Computed values

compound, symmetry, system, functional, electronic density of states near the Fermi level (within about 0.4 eV) [states/eV per atom]
Ta2MoAlN2, "P2_1/m, monoclinic", "neutral V_Mo, 24 atoms/cell", PBEsol, 0.343
Ca5NbN4F2, Amm2, "neutral Ca vacancy (4-fold site), 36-atom cell", HSE06, 0.074
Hf5Te8, "C2/m, monoclinic", "I_Te (site 1 of 3), 1 in every 16 substituted", HSE06, 0.370
ordered In1.5Ga1.5S4, "Imm2, orthorhombic", -, PBEsol, 0.275